DFT results

Crystal & Symmetry & Functional & Remark & Theoretical band gap E$_g$ [eV] \\
\hline
tin silicide (Sn$_3$Si$_7$) & I$\bar{4}$m2, tetragonal & HISS & doubtful & 0.3 \\
Cd$_3$S$_2$Se & Immm, orthorhombic & DFT-HSE06 & doubtful & 0.8 \\
YZnGa intermetallic & P6$_3$mc, hexagonal & LDA (VWN)+SOC & - & 0.0 \\
Y$_2$Au$_2$Ga intermetallic & Cmmm, orthorhombic & DFT-PBEsol & - & 0.0 \\